Y₂MgRhO₆ [P2₁/c, monoclinic]; HSE; calculated least direct gap 1.66 eV
SrS4O13 [C2/c]; HSE; calculated least direct gap 7.05 eV; calculated band gap with spin-orbit coupling 7.05 eV
C₁₁H₁₂OS₂ [P-1, triclinic]; HSE; calculated least direct gap 3.18 eV; calculated band gap with spin-orbit coupling 3.12 eV
LiLa4PdO8 [Cmmm]; r²SCAN; calculated least direct gap 0.25 eV
chalcopyrite CaGeN₂; GW (G₀W₀@r²SCAN); calculated least direct gap 4.33 eV; quasiparticle weight at valence top 0.78; quasiparticle weight at conduction bottom 0.82; calculated band gap with spin-orbit coupling 4.33 eV; calculated least direct gap with spin-orbit coupling 4.33 eV
C₁₄H₁₄N₂O₄ [P-1, triclinic]; HSE; calculated least direct gap 4.31 eV; calculated band gap with spin-orbit coupling 4.30 eV
Ba2InSbS5 [Cmc21]; HSE; calculated least direct gap 2.48 eV; calculated band gap with spin-orbit coupling 1.88 eV; calculated least direct gap with spin-orbit coupling 2.44 eV
Li₃Ni₄SbO₈ [C2/m, monoclinic]; HSE; calculated least direct gap 3.29 eV; calculated band gap with spin-orbit coupling 3.29 eV
CuMnGaS4 [P4122]; HSE; calculated least direct gap 0.96 eV
Cs3K2HgF9 [P-3m1]; HSE; calculated least direct gap 1.13 eV; calculated band gap with spin-orbit coupling 1.09 eV
NbO(AsO4) [Pnma]; HSE; calculated least direct gap 3.96 eV; calculated band gap with spin-orbit coupling 3.95 eV
Tl4PuO5 [I4/m]; HSE; calculated least direct gap 1.82 eV